Computed values

orthorhombic W3NbO8 (space group Cmmm, no. 65) (uniaxial strain ∥ [001]: +4.5%) was studied in vdW-DF-cx (remark: doubtful: the cells may differ in a second way, such as a distortion that only some of them made, so their differences needn't come from the stated change), where its average DOS within approximately ±0.4 eV of the Fermi level equals 0.410 states/eV per atom.